Calculated properties

* Co2Hf3Si3 (Cmcm): r2SCAN atomic volume 14.9 Å3/atom
* Zn2Cd3MgS6 (P31m), (10-10) slab, 6.0-Å-thick slab: HSE12 calculated energy band gap 3.81 eV
* PdYMg (P-62m), (10-10) slab, 6.4-Å-thick slab: HSE06 (remark: doubtful: it includes the strain energy of another functional's geometry) specific surface energy 1.18 J m-2
* In2PSb (P-1), Te_P defect (6-fold site), substituted fraction x = 1/9: HSE06 substitution energy E_sub -0.51 eV
* Sc5Co (C2/m), (100) surface, 15.2 Å film: HSE06 work function Φ 3.17 eV
* Y8Si3Ge5O28 (P1): LDA (remark: doubtful: it includes the strain energy of another functional's geometry) ΔEf -3.20 eV per atom
* MgVO3 (Cmcm), Ga substituting for V, 1 in 6: BEEF-vdW (remark: doubtful: it includes the strain energy of another functional's geometry) substitution energy E_sub 2.57 eV
* InAlGa8As2P8 (C2): PBEsol ΔEf -0.38 eV per atom